Calculated properties

formula	case	method	remark	heat of reaction at 298 K (ΔH) [eV]
reaction Ni(CH2CHCH2)Cp(g) + 16 H2O(g) → Ni(s) + 8 CO2(g) + 21 H2(g)	-	ωB97M-V with measured sublimation enthalpies	this method missed its lab check	4.85
reaction Cu(hfac)(vtms)(g) + 7/2 [AlH(CH3)2]2(g) → CuAl2(s) + Al(hfac)(CH3)2(g) + 4 Al(CH3)3(g) + vtms(g) + 7/2 H2(g)	hfac: hexafluoroacetylacetonate, vtms: vinyltrimethylsilane, SiC5H12	CCSD(T) with measured sublimation enthalpies and rev-vdW-DF2's formation energy of the solid	-	0.04
reaction Ir(EtCp)(chd)(g) + 4.633 N2H4(g) → Ir(s) + 139/15 HCN(g) + 17/3 H2(g) + 56/15 CH4(g)	chd: 1,3-cyclohexadiene	CCSD(T) with measured sublimation enthalpies	-	3.15
reaction 9 Cu(P(CH3)3)(acac)(g) + 9 [Al(CH3)2Cl]2(g) → Cu9Al4(s) + 9 Al(acac)Cl2(g) + 5 Al(CH3)3(g) + 9 P(CH3)3(g) + 21 CH3(g)	acac: acetylacetonate	ωB97M-V with measured sublimation enthalpies and rev-vdW-DF2's formation energy of the solid	this method missed its lab check	25.71